Computed values

| Crystal | Case | Method | Remark | Result |
|---|---|---|---|---|
| amorphous Ga-Zn-O with Ga:Zn = 5:1 | O atom (bonded to 2 Ga and 1 Zn; 3.78 Å from the defect) at interstitial H (charge -1; as a hydroxyl; nearest metals Ga at 2.5 Å, Ga at 2.5 Å, Ga at 2.5 Å, Zn at 2.6 Å and Ga at 3.2 Å) | r2SCAN | such values missed their lab check; a learned potential made the glass; metals trap two of the electrons; the sign means little, as η is near 1 | C_Q (e²qQ/h) of ¹⁷O -4.39 MHz; electric field gradient asymmetry parameter 0.95 |
| InGaZnO₄ (amorphous, quench rate = 270 K/ps) | O atom (bonded to 2 In, 1 Ga and 1 Zn; to 1 In and 3 Zn without the defect; 2.76 Å from the defect) at an O vacancy with one H 3.5 Å away (charge -1; as H on metal; the missing O was bonded to 1 In and 3 Zn; the metals nearest to the vacant site are In at 1.6 Å, In at 1.8 Å, Zn at 2.0 Å, Zn at 3.6 Å and In at 3.9 Å) | r2SCAN | such values missed their lab check; a learned potential made the glass; metals trap two of the electrons, and in HSE06 such forms are almost never as stable as charge +1; includes a lasting rearrangement of the glass | C_Q (e²qQ/h) of ¹⁷O 3.11 MHz; electric field gradient asymmetry parameter 0.29 |
| amorphous indium gallium zinc oxide with an atomic ratio of In:Ga:Zn = 1:3:6 | O atom (bonded to 1 Ga and 3 Zn; 2.80 Å from the defect) at an O vacancy holding one H (charge -1; as H on metal; the missing O was bonded to 1 Ga and 2 Zn; nearest metals Ga at 1.8 Å, Zn at 1.9 Å, Zn at 2.5 Å, Ga at 2.9 Å and Zn at 3.4 Å) | LAK on r²SCAN geometries | such values missed their lab check; a learned potential made the glass; it may ionize in a larger cell; metals trap two of the electrons, and in HSE06 such forms are almost never as stable as charge +1 | C_Q (e²qQ/h) of ¹⁷O 2.54 MHz |
| amorphous In-Ga-O with In:Ga = 1:1 | O atom (bonded to 2 In and 1 Ga; 2.86 Å from the defect) at an O vacancy (charge 0; the missing O was bonded to 2 In and 2 Ga; nearest metals Ga at 1.3 Å, In at 1.9 Å, In at 2.2 Å, Ga at 2.6 Å and Ga at 3.6 Å) | LAK on r²SCAN geometries | such values missed their lab check; a learned potential made the glass; the sign means little, as η is near 1 | C_Q (e²qQ/h) of ¹⁷O -3.52 MHz |
| amorphous Ga-Zn-O with Ga:Zn = 2:1 | O atom (bonded to 2 Ga and 1 Zn; 3.00 Å from the defect) at an O vacancy (charge 0; the missing O was bonded to 2 Ga and 1 Zn; nearest metals Ga at 1.4 Å, Ga at 1.7 Å, Zn at 2.1 Å, Ga at 3.5 Å and Ga at 3.8 Å) | HSE06 on r²SCAN geometries | such values missed their lab check; a learned potential made the glass | C_Q (e²qQ/h) of ¹⁷O 5.21 MHz |
| amorphous In-Ga oxide (In:Ga = 1:5) | O atom (bonded to 3 Ga; 2.88 Å from the defect) at an O vacancy holding one H (charge +1; as H on metal; the missing O was bonded to 3 Ga; nearest metals Ga at 1.9 Å, Ga at 2.2 Å, Ga at 2.5 Å, Ga at 3.4 Å and Ga at 3.4 Å) | LAK on r²SCAN geometries | such values missed their lab check; a learned potential made the glass; includes a lasting rearrangement of the glass | C_Q (e²qQ/h) of ¹⁷O 4.32 MHz |
| amorphous Ga-Zn oxide (Ga:Zn = 1:1) | O atom (bonded to 2 Ga and 2 Zn; 3.78 Å from the defect) at an O vacancy (charge 0; the missing O was bonded to 2 Ga and 1 Zn; nearest metals Ga at 1.2 Å, Ga at 1.6 Å, Zn at 2.1 Å, Zn at 2.8 Å and Ga at 3.2 Å) | r2SCAN | such values missed their lab check; a learned potential made the glass | C_Q (e²qQ/h) of ¹⁷O 2.71 MHz; electric field gradient asymmetry parameter 0.49 |
| amorphous In-Ga-Zn oxide (In:Ga:Zn = 2:1:3) | O atom (bonded to 1 In and 2 Zn; 3.88 Å from the defect) at an O vacancy (charge 0; the missing O was bonded to 2 In and 1 Zn; nearest metals In at 2.0 Å, Zn at 2.3 Å, In at 2.6 Å, Zn at 2.6 Å and In at 3.0 Å) | HSE06 on r²SCAN geometries | such values missed their lab check; a learned potential made the glass; it may ionize in a larger cell; the sign means little, as η is near 1 | C_Q (e²qQ/h) of ¹⁷O -2.30 MHz |
| amorphous In-Zn-O with In:Zn = 1:2 | O atom (bonded to 2 In and 2 Zn; 2.60 Å from the defect) at an O vacancy (charge +2; the missing O was bonded to 2 In and 2 Zn; nearest metals Zn at 2.2 Å, In at 2.5 Å, In at 2.6 Å, Zn at 2.7 Å and Zn at 3.1 Å) | LAK on r²SCAN geometries | such values missed their lab check; a learned potential made the glass | C_Q (e²qQ/h) of ¹⁷O -2.49 MHz |
| amorphous Ga2O3 | O atom (neighbours Ga at 1.83 Å (which has 5 O), Ga at 1.89 Å (4 O), Ga at 1.94 Å (5 O); 3.16 Å from the defect) at an O vacancy holding one H (charge +1; as H on metal; the missing O was bonded to 3 Ga; nearest metals Ga at 1.7 Å, Ga at 2.1 Å, Ga at 2.3 Å, Ga at 3.3 Å and Ga at 3.3 Å) | r2SCAN | such values missed their lab check; a learned potential made the glass | C_Q (e²qQ/h) of ¹⁷O 5.69 MHz; electric field gradient asymmetry parameter 0.26 |
| amorphous In-Zn-O with In:Zn = 1:3 | O atom (bonded to 4 Zn; 3.31 Å from the defect) at interstitial H (charge +1; as a hydroxyl; nearest metals Zn at 2.3 Å, Zn at 2.5 Å, In at 2.6 Å, In at 2.9 Å and Zn at 2.9 Å) | r2SCAN | such values missed their lab check; a learned potential made the glass; includes a lasting rearrangement of the glass | C_Q (e²qQ/h) of ¹⁷O -2.92 MHz; electric field gradient asymmetry parameter 0.73 |
| amorphous indium gallium zinc oxide with an atomic ratio of In:Ga:Zn = 1:1:2 | O atom (bonded to 1 In, 1 Ga and 1 Zn; 3.06 Å from the defect) at interstitial H (charge -1; as H on metal; nearest metals Zn at 1.7 Å, In at 2.0 Å, In at 2.8 Å, Zn at 3.1 Å and Ga at 3.4 Å) | HSE06 on r²SCAN geometries | such values missed their lab check; a learned potential made the glass; usually not the lowest form at this charge | C_Q (e²qQ/h) of ¹⁷O 4.06 MHz |
| amorphous indium gallium zinc oxide with an atomic ratio of In:Ga:Zn = 2:3:1 | O atom (bonded to 4 In; 2.98 Å from the defect) at an O vacancy (charge +2; the missing O was bonded to 1 In and 2 Ga; nearest metals Ga at 2.0 Å, In at 2.0 Å, Ga at 3.0 Å, Ga at 3.1 Å and Ga at 3.5 Å) | LAK on r²SCAN geometries | such values missed their lab check; a learned potential made the glass; the sign means little, as η is near 1 | C_Q (e²qQ/h) of ¹⁷O 2.72 MHz |
| amorphous In-Ga oxide (In:Ga = 1:2) | O atom (bonded to 1 In and 2 Ga at 1.82 to 2.33 Å), defect-free, quenched sample 8 | HSE06 on r²SCAN geometries | such values missed their lab check; a learned potential made the glass | C_Q (e²qQ/h) of ¹⁷O 6.25 MHz |
| amorphous In-Ga-O with In:Ga = 3:1 | O atom (bonded to 1 In and 1 Ga; 2.71 Å from the defect) at interstitial H (charge +1; as a hydroxyl; nearest metals In at 2.5 Å, In at 2.7 Å, In at 2.9 Å, In at 3.0 Å and In at 3.1 Å) | r2SCAN | such values missed their lab check; a learned potential made the glass | C_Q (e²qQ/h) of ¹⁷O -5.96 MHz; electric field gradient asymmetry parameter 0.68 |
| amorphous indium gallium zinc oxide with an atomic ratio of In:Ga:Zn = 1:4:1 | O atom (bonded to 2 Ga and 1 Zn at 1.81 to 1.96 Å), pristine, quenched model 3 | HSE06 on r²SCAN geometries | such values missed their lab check; a learned potential made the glass | C_Q (e²qQ/h) of ¹⁷O 5.17 MHz |